Calculations on Mg₂AgGaTe₃Se in Cc with MS1 yield a hole mass (harmonic mean over directions) of 0.313 m_e.

Calculations on H₂GaCl₅ in P1 with GAM (remark: doubtful) yield a hole mass (harmonic mean over directions) of 5.492 m_e.

Calculations on FePb₂C₆P₆ in P-3 with mBEEF (remark: doubtful) yield a hole mass (harmonic mean over directions) of 0.913 m_e.

With rev-vdW-DF2, we obtain for SnZnO2 in P21/m (remark: doubtful) a hole mass (harmonic mean over directions) of 1.252 m_e.

With HSE06, we obtain for Rb₂Ag₂HfSe₄ in C222 (remark: doubtful) a hole mass (harmonic mean over directions) of 0.720 m_e.

With PBEsol, we obtain for C₄H₇BrINTe₂ in Cc (ε_[001] = -1%, uniaxial) a hole mass (harmonic mean over directions) of 2.208 m_e, an energy relative to the unstrained cell of 0.054 meV/atom and a uniaxial stress, positive in tension of -0.139 GPa.

With r²SCAN+D3(BJ), we obtain for C6H16O14 in P-1 (at 4 GPa) a hole mass (harmonic mean over directions) of 1.852 m_e.

With mBEEF, we obtain for C₈H₁₈N₂Se₄ in C2/m (using the C₈H₁₈N₂S₄ cell parameters) a hole mass (harmonic mean over directions) of 3.219 m_e.

Calculations on MgHfPb₂O₆ in F-43m with PBEsol (remark: doubtful) yield a hole mass (harmonic mean over directions) of 1.627 m_e.

Calculations on C₄H₆N₄O₃Se₂ in P-1 (-1.6% equibiaxial strain in (100)) with r²SCAN+D3(BJ)-ATM (remark: doubtful) yield a hole mass (harmonic mean over directions) of 5.885 m_e.

Calculations on ordered Sn₀.₆₂₅Ge₀.₃₇₅O in P4mm (-0.75% equibiaxial strain in (001)) with r2SCAN (remark: doubtful: the gap is so narrow that the bands may be inverted) yield a hole mass (harmonic mean over directions) of 2.534 m_e.

With rev-vdW-DF2, we obtain for CP₂OSe₂ in P2₁2₁2₁ (remark: doubtful) a hole mass (harmonic mean over directions) of 4.598 m_e.

With r2SCAN, we obtain for Ag₂HgSiSTe₃ in Cm a hole mass (harmonic mean over directions) of 0.229 m_e.

Calculations on C8H4N2S2 in P21/c with r²SCAN+D3(BJ) yield a hole mass (harmonic mean over directions) of 2.502 m_e.

Calculations on ZrS₂ in P6₃mc (+1% equibiaxial strain in (0001)) with SCAN+rVV10 yield a hole mass (harmonic mean over directions) of 0.876 m_e, an energy relative to the unstrained cell of 2.191 meV/atom and a mean in-plane stress, positive in tension of 1.571 GPa.

With r2SCAN, we obtain for Mg₂CdS₂Te in Cmc2₁ ((001) biaxial strain, ε∥ = +4.5%, ε⊥ = 0) (remark: doubtful) a hole mass (harmonic mean over directions) of 2.118 m_e.